Simulation summary

## gas-phase silylation Ir(acac)(cod) + SiH4 → Ir(SiH3)(cod) + Hacac, Hacac: acetylacetone (enol), acac: acetylacetonate, cod: 1,5-cyclooctadiene
PW6B95-D3(BJ)//ωB97X-D3(BJ) results
remark: not checked against measurements
H(TS) − ΣH(isolated starting reactants) at 298 K for step 2 of 2 on the singlet path: 74.7 kJ/mol

## the gas-phase reaction Al(CH3CH(CH3)O)(CH3)2 + SiH(OSiH3)3 → Al(Si(OSiH3)3)(CH3)2 + CH3CH(CH3)OH, second reactant: a molecular model of a hydride; surface modeled: silica
ωB97M-V//ωB97X-D3(BJ) results
remark: not checked against measurements; another of the model's groups binds in the highest saddle, which may lie too low
H(TS) − ΣH(isolated starting reactants) at 298 K for step 1 of 2 on the singlet path: 67.9 kJ/mol

## ligand-exchange pathway from MoF6 + TiCl4 to MoClF5 + TiCl3F in the gas phase
PW6B95-D3(BJ)//ωB97X-D3(BJ) results
remark: not checked against measurements
H(TS) − ΣH(isolated starting reactants) at 298 K for step 2 of 2 on the singlet path: 35.8 kJ/mol

## ligand-exchange pathway from RhCl(CO)2 + Si2H6 to RhH(CO)2 + SiH3SiH2Cl in the gas phase
PBE0-D3(BJ)//ωB97X-D3(BJ) results
remark: not checked against measurements; one step's saddle wasn't found in DFT
H(TS) − ΣH(isolated starting reactants) at 298 K for step 2 of 2 on the singlet path: -59.4 kJ/mol